Crystal & System & Theory & Remark & Ga 1s BE shift (initial state only) vs. mean Ga BE of the defect-free film [eV] & Defect-induced initial-state shift in the Ga 1s binding energy of the same atom [eV] \\
\hline
amorphous InGaZnO4 & Ga atom (bonded to 4 O; to 5 O without the defect; 2.21 Å from the defect) at an O vacancy (charge 0; the missing O was bonded to 2 Ga and 1 Zn; nearest metals In at 2.1 Å, Zn at 2.1 Å, Ga at 2.2 Å, Ga at 2.9 Å and In at 3.2 Å) & r²SCAN & not checked against measurements; a learned potential made the glass; with the core hole its sign may differ & -0.15 & 0.53 \\
amorphous Ga-Zn oxide (Ga:Zn = 2:1) & Ga atom (bonded to 4 O; 3.77 Å from the defect) at interstitial H (charge -1; as H on metal; nearest metals Zn at 1.6 Å, Zn at 1.7 Å, Zn at 2.4 Å, Zn at 2.8 Å and Ga at 3.5 Å) & r²SCAN & not checked against measurements; a learned potential made the glass; usually not the lowest form at this charge; includes a lasting rearrangement of the glass; without the cell's charged background, about 0.2 eV higher per unit of positive charge; with the core hole its sign may differ & -0.37 & -0.04 \\